According to r²SCAN, cubic LiMgNbRu intermetallic [F4̄3m] has a net spin moment of 0.00 μB/atom. According to r²SCAN, orthorhombic strontium oxide SrO₃ [Aea2] has a calculated direct band gap of 2.88 eV. According to HSEsol, Cu2MgSiTe4 [I-42m] has a volume per atom of 27.2 Å3/atom. According to r²SCAN, tetragonal zirconium manganese hydride Zr₂MnH₆ [I4/mmm] has a volume per atom of 8.6 Å3/atom. At the r²SCAN level, tetragonal europium tantalum tungsten oxide EuTaWO₆ [P4mm] shows a maximum local magnetic moment of 6.67 Bohr magnetons, a Js of 0.00 T, an absolute DOS spin polarization at EF of 0.0 % and a ferromagnetic stabilization energy relative to the lowest competing magnetic order of -14 meV per magnetic atom. At the PBE level, RhPS [R3] shows a theoretical density of 6.00 g/cm³ and a cohesion energy of 4.84 eV/atom. In the lab, RhPS (pyrite type) shows a density of 6.14 g/cm³ (298 K, X-ray density). According to r2SCAN+rVV10, orthorhombic potassium cadmium zinc phosphide K₂CdZnP₂ [Ibam] has a gravimetric O₂ uptake in the first step of 5.0 %. At the r2SCAN+rVV10 level, monoclinic Ag(IO₃)₂ [P2₁/c] shows a theoretical density of 4.84 g/cm³, a decomposition energy (negative if stable) of 79 meV/atom and a cohesion energy of 2.82 eV/atom. At the r2SCAN+rVV10 level, tetragonal Ca₅Ru intermetallic [I4/m] shows a net spin moment of 0.00 μB/atom. At the r²SCAN level, CuHf3Se6 [P-31m] shows a theoretical density of 7.89 g/cm³, a decomposition energy (negative if stable) of 91 meV/atom, a cohesion energy of 5.12 eV/atom and a total density of states (TDOS) at EF of 0.29 per eV per atom. At the r2SCAN+rVV10 level, triclinic thallium manganese chromium oxide TlMnCrO₄ [P1] shows a theoretical density of 6.15 g/cm³, a decomposition energy (negative if stable) of 22 meV/atom and a cohesion energy of 4.92 eV/atom. At the r²SCAN level, cubic Ti₆InPb intermetallic [Fm3̄m] (non-spin-polarized) shows a theoretical density of 6.95 g/cm³, a cohesion energy of 4.28 eV/atom and a total density of states (TDOS) at EF of 0.88 per eV per atom.